Simulation summary

With PBE0-D3(BJ)//ωB97X-D3(BJ), we obtain for gaseous MoBr2(CO) (name: dibromo(carbonyl)molybdenum) an electronic energy of the S = 1 state relative to the S = 2 state of 0.15 eV.
With ωB97M-V//ωB97X-D3(BJ), we obtain for gaseous MnO2⁻ (quintet, anion of: manganese dioxide) an electronic energy of the S = 1 state relative to the S = 2 state of 0.41 eV.
Calculations on gaseous MoCl2(OEt)⁻ (quintet, anion of: dichloro(ethoxo)molybdenum) with r2SCAN-D4//ωB97X-D3(BJ) yield an electronic energy of the S = 1 state relative to the S = 2 state of 0.55 eV.
With r2SCAN-D4//ωB97X-D3(BJ), we obtain for gaseous TaI (name: tantalum monoiodide) (remark: a ground state's spin is unsure) an electronic energy of the S = 1 state relative to the S = 2 state of 0.12 eV.
With B2GP-PLYP-D3(BJ)//ωB97X-D3(BJ), we obtain for gaseous Fe(PF3) (name: (trifluorophosphine)iron) (remark: the triplet is spin-contaminated, so the true gap may differ much; a ground state's spin is unsure) an electronic energy of the S = 1 state relative to the S = 2 state of 0.15 eV.
With PBE0-D3(BJ)//ωB97X-D3(BJ), we obtain for gaseous RuBr⁻ (quintet, anion of: ruthenium monobromide) (remark: the triplet is spin-contaminated, so the true gap may differ much) an electronic energy of the S = 1 state relative to the S = 2 state of 0.31 eV.
With r2SCAN-D4//ωB97X-D3(BJ), we obtain for gaseous Fe(acac)⁻ (quintet, anion of: (acetylacetonato)iron) (remark: the triplet is spin-contaminated, so the true gap may differ much) an electronic energy of the S = 1 state relative to the S = 2 state of 0.03 eV.
Calculations on gaseous Ru(NMe2)⁺ (quintet, cation of: (dimethylamido)ruthenium) with PBE0-D3(BJ)//ωB97X-D3(BJ) (remark: the triplet is spin-contaminated, so the true gap may differ much; a ground state's spin is unsure) yield an electronic energy of the S = 1 state relative to the S = 2 state of 0.04 eV.
With PBE0-D3(BJ)//ωB97X-D3(BJ), we obtain for gaseous VH2⁻ (quintet, anion of: vanadium dihydride) an electronic energy of the S = 1 state relative to the S = 2 state of 0.59 eV.
Calculations on gaseous FeCp(CO)⁺ (quintet, cation of: carbonyl(cyclopentadienyl)iron) with B2GP-PLYP-D3(BJ)//ωB97X-D3(BJ) (remark: a ground state's spin is unsure) yield an electronic energy of the S = 1 state relative to the S = 2 state of 0.09 eV.
Calculations on gaseous FeOBr2 (name: dibromooxoiron) with ωB97M-V//ωB97X-D3(BJ) yield an electronic energy of the S = 1 state relative to the S = 2 state of 0.16 eV.
With PBE0-D3(BJ)//ωB97X-D3(BJ), we obtain for gaseous NbBr2⁻ (quintet, anion of: niobium dibromide) (remark: a ground state's spin is unsure) an electronic energy of the S = 1 state relative to the S = 2 state of 0.51 eV.
With PBE0-D3(BJ)//ωB97X-D3(BJ), we obtain for gaseous MoMeF2⁻ (quintet, anion of: difluoro(methyl)molybdenum) an electronic energy of the S = 1 state relative to the S = 2 state of 0.37 eV.
With ωB97M-V//ωB97X-D3(BJ), we obtain for gaseous RuCl⁻ (quintet, anion of: ruthenium monochloride) (remark: the triplet is spin-contaminated, so the true gap may differ much) an electronic energy of the S = 1 state relative to the S = 2 state of 0.17 eV.
Calculations on gaseous W(CO)(N2) (name: carbonyl(dinitrogen)tungsten) with PBE0-D3(BJ)//ωB97X-D3(BJ) (remark: a ground state's spin is unsure) yield an electronic energy of the S = 1 state relative to the S = 2 state of 0.09 eV.
Calculations on gaseous Ru(dmae)⁻ (quintet, anion of: (2-dimethylaminoethoxo)ruthenium) with ωB97M-V//ωB97X-D3(BJ) yield an electronic energy of the S = 1 state relative to the S = 2 state of 0.33 eV.
Calculations on gaseous FeO2 (name: iron dioxide) with B2GP-PLYP-D3(BJ)//ωB97X-D3(BJ) (remark: the triplet is spin-contaminated, so the true gap may differ much; a ground state's spin is unsure) yield an electronic energy of the S = 1 state relative to the S = 2 state of 1.38 eV.
With PBE0-D3(BJ)//ωB97X-D3(BJ), we obtain for gaseous MoHF2⁻ (quintet, anion of: difluorohydridomolybdenum) an electronic energy of the S = 1 state relative to the S = 2 state of 0.54 eV.
Calculations on gaseous WCl3⁻ (quintet, anion of: tungsten trichloride) with B2GP-PLYP-D3(BJ)//ωB97X-D3(BJ) (remark: the triplet is spin-contaminated, so the true gap may differ much) yield an electronic energy of the S = 1 state relative to the S = 2 state of 0.47 eV.
With PBE0-D3(BJ)//ωB97X-D3(BJ), we obtain for gaseous Fe(dmbd) (name: (2,3-dimethylbutadiene)iron) (remark: the triplet is spin-contaminated, so the true gap may differ much) an electronic energy of the S = 1 state relative to the S = 2 state of 0.53 eV.
Calculations on gaseous RuF3⁻ (quintet, anion of: ruthenium trifluoride) with PBE0-D3(BJ)//ωB97X-D3(BJ) yield an electronic energy of the S = 1 state relative to the S = 2 state of 0.25 eV.
With ωB97M-V//ωB97X-D3(BJ), we obtain for gaseous Nb(OMe) (name: methoxoniobium) (remark: the triplet is spin-contaminated, so the true gap may differ much) an electronic energy of the S = 1 state relative to the S = 2 state of 0.18 eV.
With B2GP-PLYP-D3(BJ)//ωB97X-D3(BJ), we obtain for gaseous OsS (name: osmium monosulfide) (remark: the triplet is spin-contaminated, so the true gap may differ much) an electronic energy of the S = 1 state relative to the S = 2 state of 0.53 eV.
With PBE0-D3(BJ)//ωB97X-D3(BJ), we obtain for gaseous Mo(CO)(N2) (name: carbonyl(dinitrogen)molybdenum) (remark: a ground state's spin is unsure) an electronic energy of the S = 1 state relative to the S = 2 state of 0.21 eV.